BeIn2S4 (I-42m) / r2SCAN / mean Be Bader volume 2.0 Å3 / mean In Bader volume 18.6 Å3 / mean S Bader volume 30.1 Å3
LaMgSn6 (P4/mmm) / r2SCAN / mean La Bader volume 23.4 Å3 / mean Mg Bader volume 8.0 Å3 / mean Sn Bader volume 30.2 Å3
Ca2Rh3Ir3B4 (P2/m) / r2SCAN / mean Ca Bader volume 12.2 Å3 / mean Rh Bader volume 16.5 Å3 / mean Ir Bader volume 18.4 Å3 / mean B Bader volume 7.2 Å3
BaRu4As12 (Im-3) / r2SCAN / mean Ba Bader volume 22.6 Å3 / mean Ru Bader volume 16.8 Å3 / mean As Bader volume 18.9 Å3
Tl2U2Se5 (Cmce) / r2SCAN+rVV10 / mean Tl Bader volume 31.1 Å3 / mean U Bader volume 20.1 Å3 / mean Se Bader volume 29.5 Å3
YPtAl2 (Cmcm) / r2SCAN / mean Y Bader volume 15.8 Å3 / mean Pt Bader volume 36.1 Å3 / mean Al Bader volume 12.1 Å3
o-YMnO3 / r2SCAN+U / mean Y Bader volume 12.0 Å3 / mean Mn Bader volume 7.7 Å3 / mean O Bader volume 12.4 Å3
C8H8CuF6N4Sb (P-1) / r2SCAN+rVV10 / mean Cu Bader volume 14.4 Å3 / mean Sb Bader volume 8.2 Å3 / mean C Bader volume 10.0 Å3 / mean N Bader volume 14.2 Å3 / mean H Bader volume 5.7 Å3 / mean F Bader volume 16.6 Å3
Ra(PF6)2 (P1) / r2SCAN+rVV10 / mean Ra Bader volume 26.7 Å3 / mean P Bader volume 2.2 Å3 / mean F Bader volume 13.8 Å3
Na2Tl2IrO6 (C2/m) / r2SCAN / mean Na Bader volume 8.7 Å3 / mean Tl Bader volume 18.1 Å3 / mean Ir Bader volume 11.8 Å3 / mean O Bader volume 14.9 Å3
CaLa2PtO6 (P21/c) / r2SCAN / mean Ca Bader volume 10.7 Å3 / mean La Bader volume 18.4 Å3 / mean Pt Bader volume 12.3 Å3 / mean O Bader volume 13.0 Å3
FeRhSe4 (P21/c) / r2SCAN / mean Fe Bader volume 11.3 Å3 / mean Rh Bader volume 15.7 Å3 / mean Se Bader volume 20.9 Å3
ScCr2S4 (Imma) / r2SCAN / mean Sc Bader volume 10.2 Å3 / mean Cr Bader volume 10.6 Å3 / mean S Bader volume 24.6 Å3
C15H15BrN2O3 (P-1) / r2SCAN+rVV10 / mean C Bader volume 9.1 Å3 / mean H Bader volume 6.1 Å3 / mean O Bader volume 17.6 Å3 / mean N Bader volume 10.8 Å3 / mean Br Bader volume 35.4 Å3
CsZrPS5 (P-1) / r2SCAN+rVV10 / mean Cs Bader volume 37.0 Å3 / mean Zr Bader volume 12.7 Å3 / mean P Bader volume 10.0 Å3 / mean S Bader volume 32.2 Å3
C12H10Br2HgN2 (P-1) / r2SCAN+rVV10 / mean N Bader volume 13.2 Å3 / mean H Bader volume 6.2 Å3 / mean Hg Bader volume 22.7 Å3 / mean C Bader volume 10.4 Å3 / mean Br Bader volume 38.2 Å3
NbCr4Al (F-43m) / r2SCAN / mean Nb Bader volume 15.1 Å3 / mean Cr Bader volume 13.4 Å3 / mean Al Bader volume 10.1 Å3
CaPO3 (P21/c) / r2SCAN / mean Ca Bader volume 12.7 Å3 / mean P Bader volume 5.5 Å3 / mean O Bader volume 18.9 Å3
RbKPtC2 (P3m1) / r2SCAN / mean Rb Bader volume 29.5 Å3 / mean K Bader volume 23.5 Å3 / mean Pt Bader volume 37.2 Å3 / mean C Bader volume 16.9 Å3
PrV2Al20 (Fd-3m) / r2SCAN / mean Pr Bader volume 20.2 Å3 / mean V Bader volume 14.8 Å3 / mean Al Bader volume 16.4 Å3
VO2 (Pnma) / r2SCAN+U / mean V Bader volume 8.0 Å3 / mean O Bader volume 16.5 Å3
Ag3ZrBr7 (Cm) / r2SCAN+rVV10 / mean Ag Bader volume 23.1 Å3 / mean Zr Bader volume 12.8 Å3 / mean Br Bader volume 34.0 Å3
Fe4GaAl3 (Pmmm) / r2SCAN / mean Fe Bader volume 14.8 Å3 / mean Ga Bader volume 15.9 Å3 / mean Al Bader volume 9.0 Å3
Ca2CrAl3 (P63/mmc) / r2SCAN / mean Ca Bader volume 14.7 Å3 / mean Cr Bader volume 22.2 Å3 / mean Al Bader volume 25.6 Å3